Simulation summary

According to r2SCAN+rVV10, CsTe4Y (P4/nbm) has a net magnetic moment μ of 0.00 Bohr magnetons per atom.
At the r²SCAN level, FMoN (Pmma) shows a net magnetic moment μ of 0.00 Bohr magnetons per atom.
According to r2SCAN+rVV10, K2Te14Zn13 (Cmm2) has a net magnetic moment μ of 0.00 Bohr magnetons per atom.
According to r²SCAN, BiPt50Sn (R-3) has a net magnetic moment μ of 0.00 Bohr magnetons per atom.
At the HSE06 level, LuSBr (Pmmn) shows a net magnetic moment μ of 0.00 Bohr magnetons per atom.
According to r²SCAN, Hf5S8 (R-3m) has a net magnetic moment μ of 0.00 Bohr magnetons per atom.
According to GGA-PBEsol, LaOsSiH2 (P63/mmc) has a net magnetic moment μ of 0.00 Bohr magnetons per atom.
At the r2SCAN+rVV10 level, CsTi2ZnBi5 (Cmmm) (remark: the magnetic order is undecided) shows a net magnetic moment μ of 0.00 Bohr magnetons per atom.
According to r2SCAN+rVV10, Mg2CdZnTe4 (P-42m) has a net magnetic moment μ of 0.00 Bohr magnetons per atom.
According to GGA-PBEsol, VCr2C2H (P-3m1) has a net magnetic moment μ of 0.00 Bohr magnetons per atom.
At the r2SCAN+rVV10 level, alpha-Bi2O5Se (Aem2) shows a net magnetic moment μ of 0.00 Bohr magnetons per atom.
At the r²SCAN level, Ce3Ni3Sb4 (I-43d) shows a net magnetic moment μ of 0.00 Bohr magnetons per atom.